Simulation summary

Within r2SCAN, Ca₇Mg [Fm3̄m, No. 225] is found to have an optical reflectivity R at 450 nm of 68 %, an optical reflectivity R at 550 nm of 78 %, an optical reflectivity R at 633 nm of 79 % and an optical reflectivity R at 650 nm of 79 %.
LiGaBr₄ (lithium tetrabromogallate) [P2₁/c, No. 14] was studied in r²SCAN+rVV10, where its average Bader charge of Li equals 0.91 e, its average Bader charge of Ga equals 1.40 e and its average Bader charge of Br equals -0.58 e.
Within r2SCAN, LiPtTeO₆ [P3̄1c, No. 163] is found to have a calculated E_g of 0.0 eV.
Sc₃Hg₄Cd [R3̄m, No. 166] was studied in r2SCAN, where its density of states at the Fermi level with spin-orbit coupling equals 0.53 per eV per atom.
MnRh₄Zn₂Ge [P4/mmm, No. 123] was studied in r2SCAN, where its mean atomic volume equals 14 Å³/atom.
Ru5AlGe4 [P4/mmm] was studied in r2SCAN, where its wavelength of the reflectance dip equals 700 nm and its dip reflectance equals 41 %.
La₄CTe₂S [P2/m, No. 10] was studied in r²SCAN+rVV10 (remark: metallic, and in good metals electrons carry most of the heat), where its B/G ratio equals 1.80, its longitudinal sound velocity equals 4.50 km s⁻¹, its transverse acoustic velocity equals 2.54 km s⁻¹, its Debye velocity equals 2.83 km s⁻¹, its Debye temperature (Θ_D) equals 277 K and its lower limit of lattice thermal conductivity equals 0.58 W/m-K.
Ba₇AuBi₂O₂ [I4/mmm, No. 139] was studied in r²SCAN+rVV10, where its average Bader charge of Ba equals 1.25 e, its average Bader charge of Au equals -2.07 e, its average Bader charge of Bi equals -1.85 e and its average Bader charge of O equals -1.49 e.